Calculated properties

Formula & Symmetry & System & Functional & Remark & Result \\
\hline
a-In-Ga-O (cation ratio In:Ga = 1:2) & - & In atom (with a share of the trapped electrons; neighbours O at 2.13, 2.15 and 2.36 Å; nearest metal Ga at 2.79 Å; 1.96 Å from the defect) at an O vacancy holding one H (charge -1; as H on metal; the missing O was bonded to 2 In and 1 Ga; nearest metals Ga at 1.5 Å, In at 2.0 Å, In at 2.4 Å, Ga at 3.0 Å and Ga at 3.4 Å) & DFT-r2SCAN & a learned potential made the glass; metals trap two of the electrons, and in HSE06 such forms are almost never as stable as charge +1 & s-electron gain inside the atomic sphere vs. the same atom with no defect 0.21 \\
gas-phase dissociative ionization e⁻ + SnMe(OMe)3 → Sn(OMe)3 + CH3⁺ + 2 e⁻ & - & - & r²SCAN-D4//ωB97X-D3(BJ) & not checked against measurements & thermodynamic threshold energy at 0 K 12.63 eV \\
Ru & P6$_3$/mmc & bound vacancy–chlorine pair, Cl next to 9 Ru, including the vacancy's formation, Cl taken from Cl2 gas & RPBE on rescaled r²SCAN geometries & not checked against measurements & solution energy without ZPE correction 3.84 eV; dissolution energy with r2SCAN zero-point correction 3.86 eV \\
Ge dangling bond (backed by three Ge) with added F near the interface of nitrided GeO2 on Ge(001) & - & 0.9 Å into the Ge from interface 1 & DFT-HSE06 & one site in one model; shallow levels aren't counted; a lower structure may be missing & charge state stable for all Fermi levels in the Ge band gap 0.00 e \\
RuCp2 adsorbed on fluorinated bixbyite In2O3(111), with 3.4 bridging F per nm² & - & coverage 0.56 per nm², intact & rev-vdW-DF2//r²SCAN+rVV10 & not checked against measurements & adsorption energy, defined as E(adsorbate/surface) − E(surface) − E(free adsorbate) -1.01 eV \\
gaseous SiH3N(C(CH3)(NCH(CH3)2))(CH(CH3)2) & - & 10 Pa in 100 Pa of N2 & unimolecular rate theory on ωB97M-V//PBE0-D3(BJ) & this method missed its lab check on main-group rates; faster routes may be missing & log10 of the upper-bound overall first-order rate of one-step unimolecular decomposition in s⁻¹ at 100 °C -17.8; log10 of the upper-bound overall first-order rate of one-step unimolecular decomposition in s⁻¹ at 200 °C -10.1; log10 of the upper-bound overall first-order rate of one-step unimolecular decomposition in s⁻¹ at 300 °C -5.0; log10 of the upper-bound overall first-order rate of one-step unimolecular decomposition in s⁻¹ at 400 °C -1.5; temperature where the upper bound to the summed rate of one-step unimolecular decomposition pathways equals 0.01 s⁻¹ 380 °C \\
monoclinic (P21/c) Hf0.5Zr0.5O2 with La on 12.5% of the cation sites and Nb on 12.5% of the cation sites & - & stress-free, one quasi-random Hf12Zr12La4Nb4O64 cell & DFT-PBEsol & not checked against measurements & smallest pseudocubic lattice constant 5.166 Å; length of the middle pseudocubic axis 5.262 Å; largest pseudocubic lattice parameter 5.321 Å \\
gaseous IrH(CH3O)(acac) & - & acac: acetylacetonate & ωB97M-V//ωB97X-D3(BJ) & - & 2S+1 (ground state) 1 \\
Ni at the Σ5 (310)[001] symmetric tilt grain boundary in fcc Cu & - & substituting for Cu 2.7 Å from the boundary plane, one solute atom per 0.81 nm² & DFT-r2SCAN & this method missed its lab check & ΔE$_{seg}$ (bulk Cu substitutional reference, negative = exothermic segregation) 0.06 eV \\
amorphous Al$_2$O$_3$ with a surface OH density of 7.2 nm⁻² & - & band of the symmetric C-H stretch of CH3 bonded to Si (3 modes per cell) at the reacting site after the step O-H* + SiMe3(NMe2) → O-SiMe3* + HNMe2, 1.1 nm² cell & DFT-PBEsol & not checked against measurements; one small patch, and a learned potential made the glass; the product may have lower forms & out-of-plane IR intensity per cell 4.2 km/mol \\
gas-phase reaction ZrH4 + NH3 → ZrH3(NH2) + H2 & - & - & r²SCAN-D4//PBE0-D3(BJ) & not checked against measurements & enthalpy of reaction at 298 K -136.6 kJ/mol \\
CsCl-type IrAl(110) / C11b WSi2(110) junction & - & listed from the bottom up, matched at 11:8 surface cells, strained by up to 1.9%, each crystal's close-packed rows turned from the last one's by 13° & DFT-r2SCAN & this method missed its lab check; an idealized interface & W$_{adh}$ for IrAl (bottom)/WSi$_2$ (top) 3.01 J m⁻² \\
amorphous Al$_2$O$_3$ on an amorphous SiO$_2$ substrate & - & O atom (bonded to 3 Al at 1.75 to 1.88 Å; 4.2 Å from the defect's centre; 5.3 Å into the amorphous Al2O3 from the interface) at interstitial H (charge +1; 5.1 Å into the amorphous Al2O3 from the interface) in a stack & r²SCAN ΔSCF on HSE06 geometries & atoms' shifts narrowly missed their lab check; one small model of the interface; includes a wider rearrangement of the stack & O 1s binding energy shift relative to the average inside the defect-free amorphous Al$_2$O$_3$ 0.95 eV \\
adsorbed PF on Al-terminated RuAl(100) & - & - & rev-vdW-DF2 & some starts fell apart, so it may be short-lived & sum of net atomic Bader charges over the adsorbate -1.60 e; change in work function due to adsorption of one adsorbate per 1.07 nm² 0.99 eV; highest harmonic vibrational frequency of the adsorbate 617 cm⁻¹ \\
adsorbed CH$_3$NC(CH$_2$)NCH$_3$ on Si-terminated CoSi$_2$(111) & - & - & r²SCAN+rVV10//rev-vdW-DF2 & the same calculation in rev-vdW-DF2 missed its lab check & formation energy relative to CH$_4$(g), NH$_3$(g) and H$_2$(g) 4.01 eV \\
InGaZnO$_4$ & P2/m & point defect V$_{\mathrm{In}}$, Ga and Zn ordered in rows, charge -1, spin 1, on the In site with 6 O at a mean 2.19 Å, about C2h symmetry, nucleus: In with 6 O at 2.12 to 2.28 Å, 3.98 Å from the atom with the most spin, mean of 2 alike & DFT-HSE06 & this charge is never the stable one; the isotropic part lacks core polarization & isotropic hyperfine coupling constant a$_{iso}$ for ¹¹⁵In -2.95 MHz; axial hyperfine parameter b for indium-115 (with A∥ = a + 2b) -0.13 MHz \\